## InGaZnO₄ (space group P2/m), Co_Ga, Ga and Zn ordered in rows, charge 0, spin 2, about Cs symmetry, nucleus: In with 6 O at 2.16 to 2.24 Å, 3.66 Å from the atom with the most spin
DD-PBE0 on HSE06 geometries results
remark: the isotropic part lacks core polarization
Fermi contact hyperfine parameter a of ¹¹⁵In: -3.50 MHz
axial component of the ¹¹⁵In hyperfine tensor, (A∥ − a_iso)/2: 0.39 MHz

## bixbyite In₂O₃ (space group Ia3̄), nearest-neighbor V_In–V_O pair, charge 0, spin 1/2, on the In site with 6 O at a mean 2.19 Å, about C1 symmetry, nucleus: In with 6 O at 2.13 to 2.24 Å, 4.74 Å from the atom with the most spin
PBEsol on HSE06 geometries results
remark: this charge is never the stable one; the isotropic part lacks core polarization
Fermi contact hyperfine parameter a of ¹¹⁵In: -46.9 MHz
axial component of the ¹¹⁵In hyperfine tensor, (A∥ − a_iso)/2: 2.96 MHz